{"compound": "cubic BN (F-43m) with Ge on 6.25% of the N sites (5.3×10²¹ cm⁻³)", "system": "periodic array of neutral dopants, at the undoped r2SCAN lattice, site symmetry -43m, no spin-orbit coupling", "method": "LAK on r2SCAN geometries", "remark": "not checked against measurements; another form is close in energy, and other methods may prefer it; its carriers are neither clearly free nor bound; the valence band edge is ill-defined", "computed mean energy of the majority-spin Ge p level in the gap relative to the VBM [eV]": 1.49, "computed majority-spin Ge p in-gap band minimum relative to the VBM [eV]": 1.09, "computed E_top of the majority-spin Ge p gap level − E_VBM [eV]": 1.98, "occupied fraction of the majority-spin Ge p-derived defect level in the energy gap [%]": 100, "percentage of the majority-spin Ge p in-gap level residing on the Ge atom [%]": 35}